Computed values

According to HSE06, Al incorporated on the Zn sublattice (next to 8 Hf, 1 Pt and 5 Zn) in Hf5PtZn4 [P4/mmm] (1-in-16 replacement) has a density of states within about 0.4 eV of the Fermi level of 0.433 states/eV per atom. According to BLYP, a neutral Mg monovacancy in AgCuMg3RhY3 [P3] (27-atom supercell, elemental reference states) (remark: doubtful: it includes the strain energy of another functional's geometry) has a formation energy of 1.12 eV.